Relaxed structures from a DFT study of Fe on Si's site at the Si core of the basal 30° Shockley partial in SiC (P63mc)

They can include metastable forms and reference structures, such as a clean host or a free molecule. Learned potentials proposed many of the starting structures, and made any amorphous part.

The defect in the dipole's cell (C448FeSi447, net moment 4 μB), relaxed in r2SCAN:
896
Lattice="19.1785 -20.1684 -0.681 18.2296 20.1684 0.7312 0 0 12.3107" pbc="T T T"
Si 11.869 0.264 0.048
Si 17.145 0.311 0.034
Si 20.82 -2.197 0.136
C 15.396 -0.331 0.089
C 17.273 -17.959 0.188
Si 20.836 -17.332 0.193
C 20.888 -15.442 0.247
C 20.899 -5.351 0.244
Si 19.106 -4.728 0.23
C 19.054 -2.833 0.161
C 24.444 -2.787 0.189
Si 15.492 -2.22 0.195
Si 26.227 -2.132 0.212
C 15.551 -15.438 0.282
Si 19.113 -14.809 0.257
C 19.141 -12.913 0.289
C 24.501 -12.926 0.313
Si 15.583 -12.292 0.323
Si 20.925 -12.289 0.29
C 15.591 -10.407 0.324
C 20.932 -10.397 0.302
Si 17.368 -9.774 0.302
Si 22.714 -9.761 0.324
C 17.362 -7.88 0.285
C 22.707 -7.858 0.318
Si 15.581 -7.263 0.299
Si 20.919 -7.243 0.284
C 15.563 -5.377 0.272
Si 13.782 -4.758 0.312
Si 24.478 -4.69 0.28
C 13.743 -2.864 0.277
Si 10.25 -2.319 0.338
C 13.805 -12.91 0.363
C 10.255 -10.399 0.427
C 26.288 -10.402 0.384
Si 12.034 -9.781 0.375
C 12.032 -7.897 0.357
Si 10.253 -7.288 0.418
Si 26.286 -7.211 0.392
C 10.25 -5.416 0.422
C 26.283 -5.298 0.359
Si 28.071 -9.768 0.45
C 28.067 -7.855 0.476
Si 8.479 -4.786 0.496
Si 29.896 -4.699 0.542
C 8.487 -2.907 0.535
C 31.674 -5.351 0.595
C 29.942 -2.801 0.601
Si 4.999 -2.222 0.65
Si 8.667 0.247 0.592
C 3.22 -2.845 0.665
Si 31.763 -2.203 0.686
C 5.074 -0.328 0.748
C 31.898 -0.322 0.83
Si 3.326 0.312 0.776
Si 35.424 0.32 0.834
Si 30.171 0.336 0.9
C 3.426 2.203 0.872
Si 7.05 2.787 0.937
C 8.848 2.115 0.989
C 30.284 2.184 1.003
Si 33.74 2.841 0.956
C 7.09 4.686 0.995
Si 5.303 5.339 0.963
Si 7.111 7.861 1.04
Si 10.697 5.297 1.122
Si 32.012 5.366 1.066
C 10.689 7.212 1.124
Fe 28.41 2.827 1.151
C 28.453 4.816 1.161
Si 26.697 5.407 1.246
C 26.698 7.293 1.235
Si 12.471 7.853 1.206
Si 28.482 7.891 1.173
C 12.464 9.753 1.216
Si 24.925 10.398 1.229
C 24.928 12.28 1.224
Si 12.473 12.922 1.247
C 25.003 2.264 1.325
C 12.496 4.683 1.259
C 23.177 4.757 1.326
Si 16.075 5.35 1.329
Si 21.4 5.375 1.346
C 16.051 7.246 1.284
C 21.38 7.266 1.311
Si 17.826 7.876 1.305
Si 23.15 7.899 1.287
C 17.817 9.765 1.293
C 23.147 9.777 1.267
Si 14.248 10.389 1.261
Si 19.596 10.399 1.293
C 14.253 12.29 1.281
C 19.603 12.293 1.3
Si 17.828 12.915 1.308
Si 23.158 12.908 1.27
C 17.853 14.804 1.338
C 23.174 14.791 1.3
Si 16.082 15.437 1.337
Si 21.41 15.431 1.336
C 14.34 2.189 1.424
C 19.704 2.217 1.432
Si 12.523 2.785 1.355
Si 17.916 2.837 1.43
Si 23.222 2.872 1.378
C 17.863 4.726 1.361
C 16.134 17.332 1.398
Si 17.924 17.963 1.415
C 23.347 -0.291 1.533
Si 19.807 0.322 1.538
Si 25.072 0.371 1.452
C 18.005 19.858 1.493
C 18.06 -0.321 1.577
Si 14.452 0.298 1.602
C 19.933 -17.959 1.718
Si 18.168 -17.329 1.735
C 16.395 -2.847 1.733
C 21.734 -2.819 1.697
Si 18.151 -2.21 1.688
Si 23.505 -2.176 1.693
C 12.663 -0.353 1.695
C 18.216 -15.44 1.79
Si 16.445 -14.807 1.82
Si 21.793 -14.815 1.795
C 21.819 -12.915 1.827
Si 18.251 -12.291 1.833
Si 23.606 -12.293 1.85
C 18.26 -10.402 1.839
Si 20.038 -9.767 1.838
C 14.694 -7.884 1.847
C 20.031 -7.871 1.825
Si 18.248 -7.253 1.817
C 18.226 -5.365 1.781
C 23.584 -5.329 1.82
Si 16.442 -4.74 1.793
Si 21.784 -4.715 1.777
C 27.21 -2.725 1.821
Si 12.829 -2.235 1.808
C 16.471 -12.914 1.852
Si 12.919 -12.285 1.911
C 12.925 -10.404 1.905
C 23.61 -10.395 1.868
Si 14.7 -9.776 1.866
Si 25.393 -9.759 1.914
C 25.388 -7.846 1.92
Si 12.913 -7.269 1.883
Si 23.599 -7.227 1.861
C 12.894 -5.382 1.867
Si 11.114 -4.76 1.944
Si 27.193 -4.657 1.906
Si 9.363 -9.779 1.974
C 9.362 -7.902 1.962
Si 7.589 -7.278 2.022
Si 28.966 -7.224 2.033
C 7.598 -5.402 2.045
C 28.977 -5.318 2.05
C 11.068 -2.833 1.951
Si 5.839 -4.75 2.105
Si 7.666 -2.26 2.117
Si 29.048 -2.162 2.14
Si 32.583 -4.726 2.159
C 5.877 -2.857 2.163
C 32.635 -2.832 2.227
Si 2.349 -2.209 2.215
C 7.827 -0.368 2.195
Si 34.434 -2.203 2.264
C 2.421 -0.314 2.292
Si 0.669 0.319 2.314
Si 6.026 0.287 2.276
C 29.251 -0.291 2.43
C 34.524 -0.308 2.362
Si 32.766 0.329 2.394
Si 27.638 0.596 2.429
C 6.126 2.175 2.444
Si 4.345 2.82 2.428
C 32.849 2.218 2.494
Si 31.08 2.853 2.549
C 4.395 4.714 2.486
Si 9.781 2.727 2.619
C 9.791 4.646 2.625
C 31.119 4.741 2.608
Si 8 5.31 2.559
C 8.007 7.222 2.584
Si 29.355 5.387 2.687
C 29.371 7.279 2.701
Si 9.792 7.85 2.652
C 9.787 9.756 2.679
Si 11.569 10.392 2.745
C 25.814 4.794 2.81
Si 13.394 5.329 2.8
C 13.374 7.231 2.761
C 24.037 7.284 2.824
Si 15.153 7.866 2.811
Si 20.491 7.886 2.848
Si 25.814 7.902 2.779
C 15.143 9.759 2.807
C 20.484 9.771 2.831
C 25.813 9.777 2.76
Si 16.925 10.394 2.829
Si 22.261 10.403 2.811
C 11.57 12.3 2.771
C 16.932 12.29 2.842
C 22.267 12.291 2.812
Si 15.153 12.914 2.83
Si 20.495 12.915 2.839
C 11.607 2.135 2.897
C 22.353 2.233 2.936
C 27.553 2.339 2.871
Si 25.822 2.925 2.864
C 15.189 4.713 2.869
C 20.523 4.738 2.897
Si 18.742 5.362 2.892
Si 24.046 5.401 2.852
C 18.718 7.256 2.852
C 15.179 14.805 2.861
C 20.517 14.801 2.87
Si 18.75 15.435 2.887
C 18.796 17.329 2.944
C 26.05 -0.241 2.986
C 17.036 2.206 2.978
Si 15.238 2.823 2.952
Si 20.573 2.85 2.956
C 15.404 -0.335 3.133
C 20.7 -0.31 3.096
Si 17.15 0.31 3.091
Si 22.445 0.339 3.053
C 19.052 -2.833 3.241
Si 20.816 -2.198 3.216
C 17.273 -17.957 3.266
Si 20.838 -17.333 3.268
C 20.889 -15.442 3.324
Si 19.114 -14.809 3.334
C 15.564 -5.377 3.347
C 20.897 -5.352 3.322
Si 19.105 -4.729 3.309
C 13.743 -2.868 3.333
C 24.45 -2.782 3.266
Si 15.492 -2.223 3.259
Si 26.239 -2.118 3.283
Si 11.792 0.254 3.296
C 15.552 -15.435 3.358
C 13.805 -12.907 3.439
C 19.141 -12.913 3.366
C 24.499 -12.922 3.391
Si 15.583 -12.29 3.398
Si 20.925 -12.289 3.367
C 15.592 -10.405 3.399
C 20.932 -10.397 3.379
Si 17.368 -9.773 3.378
Si 22.714 -9.762 3.401
C 12.033 -7.895 3.433
C 17.362 -7.88 3.361
C 22.706 -7.86 3.395
Si 15.582 -7.263 3.376
Si 20.918 -7.243 3.362
C 26.283 -5.298 3.436
Si 13.783 -4.76 3.384
Si 24.48 -4.687 3.358
C 10.256 -10.393 3.504
C 26.288 -10.402 3.462
Si 12.036 -9.778 3.45
Si 28.071 -9.768 3.528
Si 10.253 -7.289 3.485
Si 26.286 -7.211 3.469
C 10.248 -5.418 3.492
C 28.067 -7.855 3.554
Si 8.477 -4.792 3.584
Si 29.894 -4.699 3.624
C 8.475 -2.918 3.646
Si 10.23 -2.318 3.598
C 31.672 -5.352 3.674
C 3.221 -2.844 3.736
C 29.935 -2.801 3.689
Si 5 -2.222 3.719
Si 31.748 -2.188 3.769
C 5.084 -0.327 3.791
Si 3.33 0.312 3.833
Si 8.594 0.262 3.841
C 31.853 -0.293 3.921
Si 35.425 0.322 3.911
C 3.429 2.202 3.946
Si 30.097 0.362 3.997
Si 7.037 2.803 4.022
Si 33.742 2.845 4.032
Si 5.3 5.344 4.042
C 8.812 2.138 4.085
C 30.205 2.243 4.109
C 7.082 4.696 4.075
Si 32.015 5.37 4.139
Si 7.111 7.861 4.118
C 10.219 -0.508 4.16
Si 10.699 5.297 4.197
C 10.69 7.212 4.2
Si 28.486 7.901 4.248
Si 28.482 2.944 4.274
C 12.502 4.688 4.33
C 28.484 4.81 4.257
Si 26.708 5.417 4.325
C 26.706 7.295 4.312
Si 12.472 7.852 4.283
C 12.464 9.753 4.294
C 23.148 9.778 4.345
Si 14.248 10.389 4.339
Si 24.925 10.4 4.306
C 24.929 12.282 4.3
Si 12.472 12.922 4.325
Si 23.159 12.909 4.346
C 24.969 2.265 4.417
Si 12.537 2.795 4.426
C 17.861 4.725 4.439
C 23.173 4.757 4.406
Si 16.073 5.348 4.407
Si 21.398 5.376 4.424
C 16.05 7.245 4.362
C 21.38 7.267 4.389
Si 17.825 7.876 4.383
Si 23.15 7.899 4.364
C 17.817 9.765 4.371
Si 19.595 10.399 4.371
C 14.253 12.29 4.359
C 19.603 12.292 4.378
Si 17.828 12.915 4.386
C 17.853 14.804 4.416
C 23.174 14.792 4.373
Si 16.082 15.437 4.415
Si 21.411 15.431 4.412
Si 25.105 0.378 4.509
C 14.357 2.19 4.496
C 19.701 2.216 4.511
Si 17.913 2.835 4.508
Si 23.206 2.87 4.462
C 16.135 17.332 4.475
Si 17.924 17.964 4.493
C 23.36 -0.288 4.592
Si 19.797 0.321 4.619
C 18.005 19.859 4.572
C 18.042 -0.32 4.658
Si 14.537 0.297 4.664
C 19.936 -17.96 4.795
Si 18.17 -17.33 4.812
C 16.384 -2.843 4.812
C 21.735 -2.819 4.772
Si 18.144 -2.209 4.766
Si 23.505 -2.172 4.766
C 12.848 -0.368 4.752
C 18.217 -15.44 4.868
Si 16.446 -14.806 4.897
Si 21.789 -14.811 4.874
C 16.471 -12.912 4.93
C 21.817 -12.913 4.905
Si 18.251 -12.29 4.91
Si 23.606 -12.293 4.928
C 18.259 -10.401 4.917
C 23.61 -10.395 4.947
Si 14.707 -9.778 4.944
Si 20.038 -9.767 4.915
C 14.706 -7.894 4.924
C 20.03 -7.871 4.903
Si 18.246 -7.253 4.894
Si 23.598 -7.229 4.938
C 12.928 -5.42 4.945
C 18.223 -5.364 4.859
C 23.584 -5.332 4.895
Si 16.437 -4.738 4.872
Si 21.784 -4.715 4.853
C 27.198 -2.728 4.899
Si 12.874 -2.263 4.882
Si 12.925 -12.274 4.989
C 12.929 -10.396 4.983
Si 25.394 -9.759 4.991
C 9.365 -7.892 5.04
C 25.389 -7.846 4.998
Si 12.93 -7.288 4.961
Si 11.154 -4.839 5.018
Si 27.189 -4.656 4.983
C 11.168 -3.01 5.021
Si 9.365 -9.772 5.052
Si 7.588 -7.279 5.101
Si 28.965 -7.225 5.111
C 7.59 -5.406 5.125
C 28.974 -5.32 5.128
Si 5.829 -4.756 5.183
Si 32.583 -4.723 5.234
C 5.844 -2.87 5.242
Si 7.603 -2.252 5.199
Si 29.023 -2.145 5.22
C 32.637 -2.827 5.299
Si 2.356 -2.209 5.292
Si 34.434 -2.201 5.339
C 7.615 -0.358 5.295
C 2.44 -0.313 5.368
C 34.526 -0.306 5.434
Si 0.677 0.318 5.39
Si 5.93 0.303 5.368
C 29.158 -0.258 5.507
Si 32.773 0.333 5.463
C 6.102 2.189 5.524
Si 4.334 2.832 5.508
C 32.853 2.221 5.568
Si 31.103 2.865 5.635
C 4.388 4.721 5.564
Si 8.002 5.311 5.636
Si 9.8 2.74 5.687
C 9.796 4.653 5.702
C 31.128 4.753 5.688
C 8.008 7.223 5.662
Si 9.792 7.849 5.73
C 27.588 2.38 5.807
Si 29.375 5.429 5.765
C 13.372 7.229 5.839
C 29.379 7.302 5.778
C 9.787 9.755 5.757
C 25.815 9.78 5.837
Si 11.569 10.392 5.823
C 11.569 12.3 5.849
C 10.245 -0.516 5.9
Si 25.833 2.932 5.914
C 15.187 4.712 5.95
C 25.818 4.801 5.884
Si 13.392 5.325 5.881
Si 24.047 5.403 5.927
C 18.719 7.256 5.929
C 24.039 7.286 5.901
Si 15.152 7.865 5.889
Si 20.491 7.886 5.926
Si 25.816 7.905 5.856
C 15.142 9.758 5.884
C 20.485 9.772 5.909
Si 16.924 10.394 5.907
Si 22.261 10.404 5.888
C 16.931 12.291 5.92
C 22.268 12.293 5.889
Si 15.153 12.915 5.907
Si 20.496 12.916 5.917
C 15.179 14.807 5.938
C 20.519 14.803 5.947
C 11.638 2.154 5.956
C 22.348 2.231 6.019
Si 15.234 2.822 6.032
Si 20.57 2.848 6.037
C 20.523 4.737 5.975
Si 18.742 5.362 5.97
Si 18.751 15.436 5.964
C 18.799 17.331 6.021
C 25.947 -0.281 6.052
Si 22.455 0.338 6.121
Si 27.59 0.559 6.144
C 17.033 2.206 6.06
C 15.396 -0.331 6.245
C 20.707 -0.311 6.171
Si 11.869 0.264 6.203
Si 17.146 0.311 6.19
C 17.274 -17.957 6.342
Si 20.837 -17.332 6.348
C 19.053 -2.834 6.316
C 24.433 -2.797 6.343
Si 20.818 -2.199 6.292
C 15.555 -15.434 6.436
C 20.888 -15.441 6.402
Si 19.113 -14.809 6.412
C 19.141 -12.913 6.444
Si 20.925 -12.289 6.446
C 17.363 -7.879 6.44
Si 20.919 -7.243 6.44
C 15.563 -5.376 6.428
C 20.898 -5.352 6.399
Si 19.105 -4.729 6.386
Si 24.474 -4.694 6.435
C 13.743 -2.864 6.432
Si 15.492 -2.22 6.35
Si 26.209 -2.134 6.355
C 13.807 -12.902 6.518
C 24.501 -12.925 6.469
Si 15.585 -12.288 6.478
C 15.593 -10.404 6.48
C 20.932 -10.397 6.458
C 26.288 -10.402 6.54
Si 12.037 -9.775 6.531
Si 17.369 -9.772 6.457
Si 22.714 -9.761 6.479
C 12.033 -7.893 6.512
C 22.707 -7.859 6.473
Si 15.583 -7.262 6.454
Si 26.285 -7.21 6.548
C 26.281 -5.297 6.515
Si 13.782 -4.757 6.468
Si 10.25 -2.319 6.493
C 10.257 -10.389 6.583
Si 28.07 -9.767 6.606
C 28.067 -7.854 6.632
Si 10.253 -7.287 6.573
C 10.249 -5.415 6.577
C 31.673 -5.35 6.75
Si 8.479 -4.786 6.651
Si 29.896 -4.697 6.697
C 8.487 -2.907 6.691
Si 8.667 0.247 6.747
C 3.221 -2.845 6.82
C 29.94 -2.799 6.755
Si 4.999 -2.222 6.805
Si 31.755 -2.19 6.841
C 5.074 -0.327 6.903
Si 3.326 0.313 6.931
C 31.881 -0.296 6.985
Si 35.423 0.321 6.987
C 3.427 2.203 7.027
Si 30.145 0.35 7.058
C 8.848 2.114 7.144
Si 7.051 2.788 7.093
Si 33.745 2.846 7.11
Si 5.303 5.339 7.119
C 30.207 2.247 7.174
C 7.09 4.686 7.151
Si 32.021 5.376 7.221
Si 7.111 7.861 7.195
Si 28.486 2.983 7.298
C 28.494 4.837 7.318
Si 10.697 5.297 7.278
C 10.689 7.212 7.279
Si 28.488 7.908 7.328
C 12.496 4.683 7.414
Si 26.711 5.424 7.399
C 16.05 7.246 7.44
C 26.708 7.3 7.389
Si 12.471 7.853 7.361
Si 23.152 7.898 7.442
C 12.464 9.753 7.371
C 17.817 9.766 7.448
C 23.148 9.777 7.422
Si 14.248 10.39 7.417
Si 19.595 10.4 7.448
Si 24.926 10.399 7.384
C 14.253 12.291 7.436
C 24.928 12.281 7.379
Si 12.472 12.923 7.402
Si 23.158 12.909 7.425
C 24.992 2.255 7.48
Si 12.523 2.785 7.51
Si 23.217 2.867 7.534
C 17.862 4.726 7.516
C 23.178 4.754 7.482
Si 16.074 5.35 7.485
Si 21.4 5.374 7.501
C 21.381 7.266 7.467
Si 17.826 7.877 7.461
C 19.603 12.293 7.455
Si 17.827 12.915 7.463
C 17.853 14.805 7.493
C 23.174 14.792 7.456
Si 16.082 15.438 7.492
Si 21.411 15.431 7.492
Si 25.074 0.358 7.602
C 14.34 2.189 7.58
C 19.7 2.216 7.589
Si 17.914 2.837 7.586
C 16.133 17.334 7.552
Si 17.923 17.964 7.57
C 18.004 19.859 7.647
C 18.061 -0.322 7.734
C 23.345 -0.295 7.689
Si 19.808 0.321 7.696
Si 18.151 -2.21 7.844
Si 23.502 -2.179 7.848
Si 14.452 0.298 7.758
C 19.935 -17.959 7.872
Si 18.171 -17.329 7.89
C 18.217 -15.439 7.946
C 18.226 -5.364 7.937
Si 16.442 -4.74 7.949
Si 21.783 -4.717 7.932
C 16.395 -2.847 7.889
C 21.731 -2.821 7.853
C 12.663 -0.353 7.851
Si 16.447 -14.806 7.976
Si 21.792 -14.814 7.951
C 16.471 -12.913 8.008
C 21.819 -12.915 7.982
Si 18.252 -12.29 7.988
Si 23.606 -12.293 8.005
C 18.26 -10.401 7.995
C 23.61 -10.395 8.024
Si 14.703 -9.772 8.022
Si 20.039 -9.767 7.994
C 14.695 -7.881 8.002
C 20.031 -7.871 7.981
Si 12.913 -7.268 8.039
Si 18.248 -7.253 7.973
Si 23.598 -7.228 8.017
C 12.895 -5.381 8.023
C 23.583 -5.332 7.976
C 27.208 -2.717 7.974
Si 12.829 -2.235 7.964
Si 12.926 -12.275 8.069
C 12.929 -10.398 8.061
Si 9.364 -9.776 8.132
Si 25.394 -9.759 8.069
C 9.362 -7.9 8.118
C 25.388 -7.846 8.076
Si 11.114 -4.76 8.1
Si 27.192 -4.652 8.06
C 11.068 -2.833 8.107
Si 7.589 -7.277 8.178
Si 28.966 -7.223 8.188
C 7.598 -5.401 8.201
C 28.976 -5.316 8.205
Si 5.839 -4.75 8.26
Si 32.582 -4.722 8.312
C 5.877 -2.856 8.318
Si 7.666 -2.26 8.272
Si 29.054 -2.156 8.296
C 32.634 -2.825 8.378
Si 2.349 -2.209 8.37
Si 34.434 -2.201 8.418
C 7.827 -0.368 8.351
C 2.421 -0.314 8.447
Si 6.026 0.287 8.432
C 34.525 -0.307 8.515
Si 0.669 0.319 8.468
Si 32.768 0.33 8.55
Si 27.641 0.555 8.503
C 29.279 -0.29 8.604
C 6.126 2.175 8.599
C 32.853 2.219 8.643
Si 4.345 2.82 8.584
C 4.395 4.714 8.642
Si 31.103 2.864 8.711
Si 8 5.31 8.714
C 8.007 7.222 8.74
C 27.622 2.376 8.836
Si 9.781 2.727 8.775
C 9.791 4.646 8.781
C 31.128 4.752 8.764
Si 29.375 5.428 8.845
Si 9.792 7.85 8.808
C 9.786 9.756 8.834
C 13.374 7.231 8.916
C 29.378 7.301 8.858
Si 25.817 7.904 8.934
C 25.814 9.778 8.915
Si 11.569 10.392 8.9
C 11.569 12.3 8.926
Si 25.853 2.923 8.982
C 15.189 4.713 9.024
C 25.825 4.794 8.955
Si 13.394 5.329 8.956
Si 18.742 5.361 9.047
Si 24.051 5.399 9.003
C 18.718 7.256 9.006
C 24.041 7.283 8.978
Si 15.153 7.866 8.967
Si 20.491 7.886 9.003
C 15.143 9.759 8.962
C 20.484 9.771 8.986
Si 16.925 10.394 8.984
Si 22.261 10.403 8.966
C 16.931 12.291 8.997
C 22.267 12.291 8.967
Si 15.153 12.915 8.985
Si 20.495 12.915 8.994
C 15.179 14.807 9.015
C 20.517 14.802 9.025
Si 18.75 15.436 9.042
C 11.607 2.135 9.052
C 17.036 2.206 9.134
C 22.349 2.231 9.09
Si 15.238 2.824 9.107
Si 20.571 2.849 9.112
C 20.523 4.737 9.051
C 18.796 17.329 9.098
C 26.063 -0.24 9.16
Si 17.15 0.31 9.247
Si 22.453 0.338 9.211
C 15.404 -0.335 9.289
C 20.705 -0.31 9.256
C 17.277 -17.958 9.418
Si 20.838 -17.333 9.424
C 19.053 -2.833 9.397
C 24.451 -2.784 9.42
Si 15.492 -2.223 9.415
Si 20.817 -2.198 9.372
Si 26.239 -2.114 9.439
C 15.554 -15.436 9.514
C 20.889 -15.442 9.48
Si 19.114 -14.809 9.49
C 19.141 -12.913 9.522
C 24.499 -12.922 9.546
Si 20.925 -12.289 9.523
C 20.932 -10.397 9.535
Si 17.369 -9.773 9.534
C 17.362 -7.88 9.516
Si 15.582 -7.263 9.532
Si 20.918 -7.243 9.519
C 15.564 -5.377 9.503
C 20.897 -5.352 9.479
Si 13.783 -4.76 9.54
Si 19.105 -4.728 9.465
Si 24.481 -4.687 9.512
C 13.743 -2.868 9.489
Si 11.792 0.254 9.451
C 13.806 -12.907 9.596
Si 15.584 -12.291 9.555
C 15.592 -10.405 9.555
C 26.288 -10.402 9.617
Si 12.036 -9.778 9.608
Si 22.714 -9.762 9.557
C 12.033 -7.895 9.589
C 22.706 -7.86 9.552
Si 10.253 -7.289 9.642
Si 26.286 -7.21 9.624
C 10.248 -5.418 9.648
C 26.284 -5.296 9.591
C 10.256 -10.394 9.663
Si 28.071 -9.767 9.683
C 28.067 -7.854 9.709
Si 8.477 -4.792 9.74
C 31.673 -5.352 9.827
Si 29.895 -4.7 9.779
C 8.475 -2.918 9.801
C 29.938 -2.802 9.845
Si 10.229 -2.318 9.753
C 3.221 -2.844 9.891
Si 5 -2.222 9.874
Si 31.753 -2.188 9.926
C 5.083 -0.327 9.946
Si 3.33 0.312 9.988
Si 8.594 0.262 9.996
C 31.869 -0.295 10.081
Si 35.428 0.321 10.066
Si 30.117 0.357 10.148
C 3.429 2.202 10.102
C 8.812 2.138 10.241
C 30.215 2.242 10.248
Si 7.036 2.803 10.178
Si 33.748 2.844 10.186
C 7.082 4.696 10.23
Si 5.3 5.344 10.197
C 10.219 -0.508 10.315
Si 28.493 2.948 10.337
Si 32.017 5.37 10.302
Si 7.111 7.861 10.273
C 28.488 4.812 10.385
Si 10.699 5.297 10.352
C 10.69 7.212 10.355
Si 12.472 7.852 10.439
Si 28.487 7.9 10.409
C 12.464 9.753 10.449
C 24.982 2.269 10.543
C 12.502 4.688 10.486
Si 26.711 5.417 10.474
C 16.05 7.245 10.518
C 21.38 7.267 10.543
C 26.707 7.295 10.466
Si 17.826 7.876 10.538
Si 23.151 7.899 10.518
C 17.817 9.765 10.526
C 23.148 9.778 10.499
Si 14.248 10.389 10.494
Si 19.595 10.399 10.526
Si 24.926 10.4 10.461
C 14.253 12.29 10.514
C 19.603 12.292 10.533
C 24.929 12.282 10.456
Si 12.472 12.922 10.48
Si 17.828 12.915 10.541
Si 23.159 12.909 10.501
C 23.174 14.792 10.529
Si 12.536 2.795 10.582
Si 23.213 2.872 10.604
C 17.861 4.725 10.594
C 23.175 4.757 10.556
Si 16.074 5.348 10.562
Si 21.399 5.376 10.577
C 17.854 14.804 10.572
Si 16.083 15.437 10.57
Si 21.411 15.431 10.567
C 16.135 17.332 10.629
Si 17.925 17.963 10.648
Si 25.13 0.388 10.669
C 14.356 2.191 10.652
C 19.702 2.216 10.667
Si 17.913 2.835 10.664
C 18.007 19.858 10.726
C 18.043 -0.32 10.814
C 23.381 -0.285 10.758
Si 14.537 0.297 10.82
Si 19.798 0.321 10.774
C 21.739 -2.817 10.929
Si 18.144 -2.209 10.922
Si 23.512 -2.171 10.922
C 12.848 -0.368 10.907
C 19.936 -17.961 10.95
Si 18.17 -17.331 10.968
C 18.216 -15.441 11.024
Si 21.789 -14.811 11.029
C 18.223 -5.364 11.015
Si 16.437 -4.739 11.027
Si 21.786 -4.714 11.009
C 16.384 -2.843 10.968
Si 12.874 -2.263 11.038
Si 16.445 -14.808 11.055
C 16.471 -12.914 11.086
C 21.817 -12.913 11.061
Si 12.92 -12.284 11.147
Si 18.251 -12.291 11.066
Si 23.606 -12.293 11.084
C 12.926 -10.403 11.139
C 18.259 -10.402 11.072
C 23.61 -10.395 11.102
Si 14.705 -9.781 11.1
Si 20.038 -9.768 11.071
Si 25.394 -9.758 11.147
C 14.705 -7.897 11.08
C 20.03 -7.871 11.059
Si 12.929 -7.289 11.117
Si 18.246 -7.253 11.05
Si 23.599 -7.227 11.094
C 12.928 -5.421 11.1
C 23.586 -5.33 11.052
Si 27.19 -4.655 11.139
C 27.201 -2.725 11.057
Si 9.365 -9.775 11.21
C 9.364 -7.894 11.196
C 25.389 -7.845 11.153
Si 11.154 -4.839 11.174
C 11.168 -3.01 11.176
Si 7.588 -7.279 11.257
Si 28.966 -7.225 11.266
C 7.59 -5.406 11.281
C 28.974 -5.32 11.283
Si 5.829 -4.757 11.339
Si 32.585 -4.727 11.388
C 5.844 -2.87 11.398
Si 7.603 -2.252 11.354
Si 2.356 -2.209 11.447
Si 29.028 -2.149 11.374
C 32.641 -2.834 11.452
Si 34.438 -2.204 11.495
C 7.615 -0.358 11.451
C 2.44 -0.313 11.523
Si 0.677 0.317 11.546
Si 5.929 0.303 11.523
C 34.535 -0.31 11.59
Si 32.783 0.327 11.621
C 29.181 -0.263 11.663
C 6.102 2.189 11.679
C 32.864 2.215 11.714
Si 4.334 2.832 11.664
C 4.388 4.721 11.72
C 27.543 2.355 11.775
Si 9.799 2.74 11.842
Si 31.105 2.85 11.789
C 31.124 4.74 11.844
Si 8.002 5.311 11.791
C 8.008 7.223 11.817
C 9.796 4.653 11.858
Si 29.36 5.387 11.925
C 29.374 7.279 11.936
Si 9.792 7.849 11.885
C 9.787 9.756 11.912
C 25.81 4.804 12.03
Si 13.392 5.325 12.036
C 13.373 7.229 11.995
Si 15.152 7.865 12.044
Si 25.814 7.903 12.012
C 15.143 9.758 12.04
C 25.814 9.778 11.992
Si 11.569 10.392 11.978
Si 22.261 10.404 12.043
C 11.569 12.3 12.004
C 22.268 12.292 12.044
C 10.245 -0.516 12.056
C 11.637 2.154 12.112
Si 25.827 2.944 12.05
C 15.188 4.712 12.105
C 20.525 4.737 12.129
Si 18.743 5.361 12.125
Si 24.043 5.405 12.079
C 18.719 7.256 12.084
C 24.036 7.287 12.055
Si 20.491 7.886 12.08
C 20.485 9.771 12.063
Si 16.925 10.393 12.062
C 16.932 12.29 12.075
Si 15.154 12.913 12.063
Si 20.496 12.915 12.072
C 15.181 14.804 12.093
C 20.519 14.802 12.102
Si 18.751 15.436 12.12
C 25.994 -0.258 12.249
Si 27.636 0.608 12.211
C 17.034 2.206 12.215
C 22.358 2.233 12.169
Si 15.234 2.823 12.188
Si 20.576 2.849 12.19
C 18.799 17.331 12.177
C 20.711 -0.309 12.325
Si 22.46 0.34 12.276
